Simulation summary

## bare Co(0001), ordered monolayer of the phosphonic acid C4H11O3P (R-PO(OH)2 → RPO3* + H2, R = butyl), 3.17 molecules per nm², 1 per cell
optB88-vdW on rev-vdW-DF2 geometries results
remark: not checked against measurements
monolayer formation energy per molecule from the uncoated substrate and the vapor (negative values favorable): -1.83 eV

## bare Cu(100) substrate, ordered monolayer of the alkyne C10H18 (R-C≡CH → RCC* + ½ H2, R = octyl), packing density 5.26 molecules/nm², 2 per supercell
rev-vdW-DF2 results
remark: not checked against measurements
monolayer formation energy per molecule from the uncoated substrate and the vapor (negative values favorable): -1.61 eV
areal reaction energy ΔE/A (uncoated surface and gas as reference, ΔE < 0 favorable): -8.5 eV/nm²
work function of the surface without the monolayer: 4.81 eV

## TiO₂ (anatase, (101) surface, no adsorbates), ordered monolayer of the carboxylic acid C12H24O2 (R-COOH → RCOO* + H*, R = undecyl, H* on a surface anion), packing density 2.58 molecules/nm², 1 per supercell
rev-vdW-DF2 results
remark: not checked against measurements
monolayer formation energy per molecule from the uncoated substrate and the vapor (negative values favorable): -2.04 eV
areal reaction energy ΔE/A (uncoated surface and gas as reference, ΔE < 0 favorable): -5.3 eV/nm²

## pristine TiN(100), ordered monolayer of the carboxylic acid C11H5F17O2 (R-COOH → RCOO* + ½ H2, R = 1H,1H,2H,2H-perfluorodecyl), packing density 3.2 molecules/nm², 2 per supercell
optB88-vdW on rev-vdW-DF2 geometries results
remark: not checked against measurements
monolayer formation energy per molecule from the uncoated substrate and the vapor (negative values favorable): -3.47 eV

## bare (001)-oriented monoclinic WO₃ surface, ordered monolayer of the thiol C6H6S (R-SH → RS* + H*, R = phenyl, H* on a surface anion), packing density 3.69 molecules/nm², 2 per supercell
optB88-vdW on rev-vdW-DF2 geometries results
remark: not checked against measurements; protons moved, so the layer isn't quite the equation's product
monolayer formation energy per molecule from the uncoated substrate and the vapor (negative values favorable): -1.33 eV

## bare (-111)-oriented monoclinic HfO₂ surface, ordered monolayer of the thiol C7H8S (R-SH → RS* + H*, R = benzyl, H* on a surface anion), packing density 2.29 molecules/nm², 1 per supercell
BEEF-vdW on rev-vdW-DF2 geometries results
remark: not checked against measurements
monolayer formation energy per molecule from the uncoated substrate and the vapor (negative values favorable): -1.38 eV

## bare (-111)-oriented monoclinic ZrO₂ surface, ordered monolayer of the sulfonic acid C8H18O3S (R-SO3H → RSO3* + H*, R = octyl, H* on a surface anion), packing density 4.51 molecules/nm², 2 per supercell
BEEF-vdW on rev-vdW-DF2 geometries results
remark: not checked against measurements
monolayer formation energy per molecule from the uncoated substrate and the vapor (negative values favorable): -2.14 eV

## bare α-Al2O3(0001), ordered monolayer of C6H6O (R-OH → RO* + H*, R = phenyl, H* on a surface anion), 2.56 molecules per nm², 1 per cell
r²SCAN+rVV10 on rev-vdW-DF2 geometries results
remark: not checked against measurements
monolayer formation energy per molecule from the uncoated substrate and the vapor (negative values favorable): -2.34 eV

## bare Ru(0001) substrate, ordered monolayer of the phosphonic acid C4H11O3P (R-PO(OH)2 → RPO3H* + ½ H2, R = butyl), packing density 3.97 molecules/nm², 1 per supercell
BEEF-vdW on rev-vdW-DF2 geometries results
remark: not checked against measurements
monolayer formation energy per molecule from the uncoated substrate and the vapor (negative values favorable): -1.71 eV
work function of the surface without the monolayer: 5.23 eV

## bare W(110) substrate, ordered monolayer of the alcohol C4H10O (R-OH → RO* + ½ H2, R = butyl), packing density 4.04 molecules/nm², 2 per supercell
rev-vdW-DF2 results
remark: not checked against measurements
monolayer formation energy per molecule from the uncoated substrate and the vapor (negative values favorable): -1.85 eV
areal reaction energy ΔE/A (uncoated surface and gas as reference, ΔE < 0 favorable): -7.5 eV/nm²
work function of the surface without the monolayer: 5.10 eV

## bare Mo(110) substrate, ordered monolayer of the carboxylic acid C13H10O2 (R-COOH → RCOO* + ½ H2, R = biphenyl-4-yl), packing density 4.09 molecules/nm², 2 per supercell
BEEF-vdW on rev-vdW-DF2 geometries results
remark: not checked against measurements; a carboxylate has bent over, and binds through its carbon too
monolayer formation energy per molecule from the uncoated substrate and the vapor (negative values favorable): -2.13 eV

## bare Au(111) substrate, ordered monolayer of the phosphonic acid C12H27O3P (R-PO(OH)2 → RPO3H* + ½ H2, R = dodecyl), packing density 3.92 molecules/nm², 2 per supercell
BEEF-vdW on rev-vdW-DF2 geometries results
remark: not checked against measurements; without the herringbone reconstruction
monolayer formation energy per molecule from the uncoated substrate and the vapor (negative values favorable): -0.75 eV
work function of the surface without the monolayer: 5.39 eV

## 4H-SiC(0001), with one OH on each top Si atom, ordered monolayer of the silanetriol C18H40O3Si (O-H* + R-Si(OH)3 → O-Si(OH)2R* + H2O, R = octadecyl), packing density 4.88 molecules/nm², 2 per supercell
optB88-vdW on rev-vdW-DF2 geometries results
remark: not checked against measurements; on the hexagonally stacked one of this polytype's two terraces; the silanes aren't cross-linked
monolayer formation energy per molecule from the uncoated substrate and the vapor (negative values favorable): -1.91 eV

## bare Ir(111) substrate, ordered monolayer of the phosphonic acid C12H27O3P (R-PO(OH)2 → RPO3H* + ½ H2, R = dodecyl), packing density 5.24 molecules/nm², 1 per supercell
optB88-vdW on rev-vdW-DF2 geometries results
remark: not checked against measurements; a thicker slab probably binds a little more strongly
monolayer formation energy per molecule from the uncoated substrate and the vapor (negative values favorable): -2.59 eV

## α-quartz SiO₂(0001) slab with a geminal hydroxyl coverage of 9.7 OH/nm², ordered monolayer of the aminosilane C10H17NSi (O-H* + R-SiMe2(NMe2) → O-SiMe2R* + HNMe2, R = phenyl), packing density 3.25 molecules/nm², 2 per supercell
optB88-vdW on rev-vdW-DF2 geometries results
remark: not checked against measurements; includes a rearrangement of the surface
monolayer formation energy per molecule from the uncoated substrate and the vapor (negative values favorable): -0.45 eV

## pristine Cu₂O(111), ordered monolayer of the carboxylic acid C13H23F3O2 (R-COOH → RCOO* + H*, R = 12,12,12-trifluorododecyl, H* on a surface anion), packing density 2.15 molecules/nm², 2 per supercell
BEEF-vdW on rev-vdW-DF2 geometries results
remark: not checked against measurements; a non-stoichiometric surface may be more stable; protons moved, so the layer isn't quite the equation's product; includes a rearrangement of the surface
monolayer formation energy per molecule from the uncoated substrate and the vapor (negative values favorable): -2.02 eV

## H/Si(111) (1 ML, on-top sites), ordered monolayer of the alkyne C6H10 (Si-H* + R-C≡CH → Si-CH=CHR*, R = butyl), packing density 3.91 molecules/nm², 2 per supercell
optB88-vdW on rev-vdW-DF2 geometries results
remark: not checked against measurements
monolayer formation energy per molecule from the uncoated substrate and the vapor (negative values favorable): -2.44 eV